DFT results

ordered ZnSn<sub>0.5</sub>Si<sub>0.5</sub>N<sub>2</sub> (Pmn2<sub>1</sub>), substitutional lithium impurity at the zinc site by the study of a defect (r2SCAN, against HSE06's band edges, with one trapped carrier's self-interaction removed) => dopant's formation energy in mid-gap 1.27 eV
chalcopyrite As<sub>2</sub>BeSn (I-42d), (116) surface plane by r2SCAN => surface energy 0.90 J/m²
Fe<sub>3</sub>IrZr<sub>2</sub> (R-3m), (01-15) surface plane, slab: large by RPBE => adsorption energy of CO by RPBE -2.232 eV
CN<sub>3</sub>Ta<sub>4</sub> (Pm-3m) by r2SCAN => density 15.04 g/cm³, energy above competing phases 284 meV/atom, cohesive energy 7.63 eV/atom, states at Fermi level 0.39 per eV per atom
Ba<sub>2</sub>O<sub>3</sub>Zn (C2/c) by r2SCAN+rVV10 => energy of formation -2.52 eV per atom
CaGeSe2 (P21/c) by a fit to the RPA's screening (on r2SCAN's bands) => inverse range of the screening 1.19 Å⁻¹
WZ InP by r2SCAN => density 4.70 g/cm³, energy above competing phases -275 meV/atom, cohesive energy 3.27 eV/atom [measured: InP (F-43m): density 4.784 g/cm³; InP (zincblende, F-43m): cohesive energy 3.3 eV per atom]
CuGaInLiTe<sub>4</sub> (I-4) by HSE06 => theoretical band gap 1.70 eV